DFT results

According to r²SCAN on r²SCAN+rVV10 geometries, a surface Ru atom (bonded to H and 9 Ru; level with the adsorbate-free surface's top heavy atom; one of 2 alike) beside the adsorbed product of the step C5H5* → C5H4* + H* (earlier: Cp is adsorbed alone) on adsorbate-free Ru(0001) (at a coverage of 0.99/nm²) (remark: the product may have lower forms) has a Bader charge on Ru in the ground state of 0.01 e and a Bader charge on Ru in the core-hole state, including the charge of the hole of -0.27 e.